PET-OMat-S (machine-learned potential) predicts that Cs2LiNF6 [Fm-3m] (remark: without LO-TO splitting) has a highest phonon wavenumber at q = 0 (without LO–TO splitting) of 430 cm⁻¹. PET-OMat-S (machine-learned potential) predicts that AgNiAl2 [Pmma] (remark: without LO-TO splitting) has a highest phonon wavenumber at q = 0 (without LO–TO splitting) of 324 cm⁻¹. PET-OMAD-S (machine-learned potential) predicts that GeSi11 [P31m] (remark: without LO-TO splitting) has a highest phonon wavenumber at q = 0 (without LO–TO splitting) of 496 cm⁻¹. GFN1-xTB (tight binding) predicts that Pd7Au [Fm-3m] (remark: without LO-TO splitting) has a highest phonon wavenumber at q = 0 (without LO–TO splitting) of 190 cm⁻¹. EAM (force field) predicts that Co4Pd3 [I4/mmm] (remark: without LO-TO splitting) has a highest phonon wavenumber at q = 0 (without LO–TO splitting) of 274 cm⁻¹. PBEsol predicts that Ni4InSn2Sb [I4/mmm] (remark: without LO-TO splitting) has a highest phonon wavenumber at q = 0 (without LO–TO splitting) of 206 cm⁻¹. PET-MAD-S 1.6 (machine-learned potential) predicts that InGa4AlAs6 [Pmm2] (remark: without LO-TO splitting) has a highest phonon wavenumber at q = 0 (without LO–TO splitting) of 380 cm⁻¹. MACE-MPA-0+D3(BJ) (machine-learned potential) gives Mg2SnSiN4 [I-42m] (remark: without LO-TO splitting) a highest phonon wavenumber at q = 0 (without LO–TO splitting) of 707 cm⁻¹. PBEsol predicts that IrCu7 [P4/mmm] (remark: without LO-TO splitting) has a highest phonon wavenumber at q = 0 (without LO–TO splitting) of 254 cm⁻¹. PBEsol predicts that Ta6CrMo5 [Immm] (remark: without LO-TO splitting) has a highest phonon wavenumber at q = 0 (without LO–TO splitting) of 251 cm⁻¹. rVV10 predicts that MnC18N5H16O4 [P-1] (uniaxial [001] strain of +4.5%, laterally clamped) (remark: without LO-TO splitting) has a highest phonon wavenumber at q = 0 (without LO–TO splitting) of 3114 cm⁻¹. PET-OMat-S (machine-learned potential) predicts that PuRu [Pm-3m] (+1.6% uniaxial strain along [110]) (remark: without LO-TO splitting) has a highest phonon wavenumber at q = 0 (without LO–TO splitting) of 119 cm⁻¹. PET-OMat-S (machine-learned potential) predicts that Zn6NPBi2 [Fm-3m] (remark: without LO-TO splitting) has a highest phonon wavenumber at q = 0 (without LO–TO splitting) of 308 cm⁻¹. EAM (force field) gives Ta2CoAg [Pmm2] (remark: doubtful: it relaxed to a cell whose proportions differ from the given one's by over 8%; without LO-TO splitting) a highest phonon wavenumber at q = 0 (without LO–TO splitting) of 201 cm⁻¹. MACE-MPA-0 (machine-learned potential) gives PbHg4S3Te2 [I4/mmm] (remark: without LO-TO splitting) a highest phonon wavenumber at q = 0 (without LO–TO splitting) of 214 cm⁻¹. PET-OMat-S (machine-learned potential) predicts that Li2HCl [R-3m] (+1% biaxial strain in the (0001) plane) (remark: without LO-TO splitting) has a highest phonon wavenumber at q = 0 (without LO–TO splitting) of 749 cm⁻¹.